r²SCAN gives rock-salt tantalum monocarbide a polycrystalline Young's modulus E of 568 GPa, an isotropic Poisson ratio ν of 0.224, an elastic stiffness c11 of 755 GPa, an elastic stiffness c12 of 136 GPa, an elastic stiffness c13 of 136 GPa and an elastic stiffness c33 of 755 GPa. Experimentally, TaC (Fm-3m) has a Young's modulus of 579 GPa, a Poisson's ratio of 0.24 (298 K), a C11 of 550 GPa (B1, single crystal, neutron data) and a C12 of 150 GPa (B1, single crystal, neutron data). r²SCAN predicts that stibnite (antimony sulfide) has a polycrystalline Young's modulus E of 32.6 GPa, an isotropic Poisson ratio ν of 0.253, an elastic stiffness c11 of 21.8 GPa, an elastic stiffness c12 of 13.3 GPa, an elastic stiffness c13 of 9.5 GPa and an elastic stiffness c33 of 33.5 GPa.